DFT results

| compound | space group | theory | result |
|---|---|---|---|
| BaSrPd3P3 | Immm | r²SCAN | ε2^inter(3 eV) 8.6; ε2^inter(5 eV) 6.2 |
| MgAu2ZnGa | P3m1 | r²SCAN | ε2^inter(3 eV) 18; ε2^inter(5 eV) 3.6 |
| Ag5Zn2Al4 | C2/m | r²SCAN | ε2^inter(3 eV) 13; ε2^inter(5 eV) 3.2 |
| Mg2Ag2Al | Immm | r²SCAN | ε2^inter(3 eV) 10; ε2^inter(5 eV) 2.3 |
| La2CoCuN | P4/mmm | r²SCAN | ε2^inter(0.5 eV) 31; ε2^inter(0.75 eV) 28; ε2^inter(1 eV) 27; ε2^inter(1.25 eV) 28; ε2^inter(1.5 eV) 20; ε2^inter(2 eV) 17 |
| PdSbSe3 | P21/m | r2SCAN+rVV10 | ε2^inter(3 eV) 13; ε2^inter(5 eV) 6.5 |
| CaLaMg2Ag4 | R-3m | r²SCAN | ε2^inter(3 eV) 4.3; ε2^inter(5 eV) 5.5 |
| Ta4Ir2N | Fd-3m | r²SCAN | ε2^inter(3 eV) 13; ε2^inter(5 eV) 14 |
| Mg3Pt2Ag | P4/mmm | r²SCAN | ε2^inter(0.5 eV) 84; ε2^inter(0.75 eV) 47; ε2^inter(1 eV) 31; ε2^inter(1.25 eV) 18; ε2^inter(1.5 eV) 17; ε2^inter(2 eV) 11 |
| V2Ru3Rh3 | Pmmm | r²SCAN | ε2^inter(3 eV) 25; ε2^inter(5 eV) 7.0 |
| La2Ag3Ga | Imm2 | r²SCAN | ε2^inter(3 eV) 6.7; ε2^inter(5 eV) 6.1 |
| ScRuRhGa | Pmmm | r²SCAN | ε2^inter(3 eV) 13; ε2^inter(5 eV) 12 |
| Mo3Ru2N | P4_132 | r²SCAN | ε2^inter(0.5 eV) 164; ε2^inter(0.75 eV) 98; ε2^inter(1 eV) 80; ε2^inter(1.25 eV) 59; ε2^inter(1.5 eV) 51; ε2^inter(2 eV) 42 |
| BaSrAu2P2 | P-3m1 | r²SCAN | ε2^inter(3 eV) 10; ε2^inter(5 eV) 7.4 |
| LaCuGe | I4_1md | r²SCAN | ε2^inter(3 eV) 12; ε2^inter(5 eV) 9.5 |
| CaPdGe | P-62m | r²SCAN | ε2^inter(0.5 eV) 27; ε2^inter(0.75 eV) 45; ε2^inter(1 eV) 37; ε2^inter(1.25 eV) 23; ε2^inter(1.5 eV) 20; ε2^inter(2 eV) 19 |
| YSc2MgIn4 | R-3m | r²SCAN | ε2^inter(0.5 eV) 71; ε2^inter(0.75 eV) 42; ε2^inter(1 eV) 41; ε2^inter(1.25 eV) 30; ε2^inter(1.5 eV) 28; ε2^inter(2 eV) 22 |
| Sc4MgZnGa2 | R-3m | r²SCAN | ε2^inter(0.5 eV) 13; ε2^inter(0.75 eV) 25; ε2^inter(1 eV) 16; ε2^inter(1.25 eV) 20; ε2^inter(1.5 eV) 32; ε2^inter(2 eV) 23 |
| RhPdGe2 | Pmn2_1 | r²SCAN | ε2^inter(0.5 eV) 14; ε2^inter(0.75 eV) 12; ε2^inter(1 eV) 17; ε2^inter(1.25 eV) 23; ε2^inter(1.5 eV) 23; ε2^inter(2 eV) 22 |
| GdAuAl4Ge2 | R-3m | r²SCAN | ε2^inter(3 eV) 18; ε2^inter(5 eV) 11 |
| La2Rh3 | Fdd2 | r²SCAN | ε2^inter(0.5 eV) 57; ε2^inter(0.75 eV) 48; ε2^inter(1 eV) 37; ε2^inter(1.25 eV) 34; ε2^inter(1.5 eV) 33; ε2^inter(2 eV) 26 |
| GdNi4B | P6/mmm | r²SCAN | ε2^inter(0.5 eV) 73; ε2^inter(0.75 eV) 58; ε2^inter(1 eV) 45; ε2^inter(1.25 eV) 33; ε2^inter(1.5 eV) 30; ε2^inter(2 eV) 25 |
| NbCrGaC | P-3m1 | r²SCAN | ε2^inter(3 eV) 18; ε2^inter(5 eV) 14 |
| La3PtIn11 | P4/mmm | r²SCAN | ε2^inter(0.5 eV) 78; ε2^inter(0.75 eV) 57; ε2^inter(1 eV) 44; ε2^inter(1.25 eV) 39; ε2^inter(1.5 eV) 32; ε2^inter(2 eV) 25 |